At the DFT (PBEsol) level, corundum-type In2O3 (remark: doubtful: it includes the strain energy of another functional's geometry) shows an energy difference ΔE with respect to the Ia-3 phase of 25.01 meV atom⁻¹.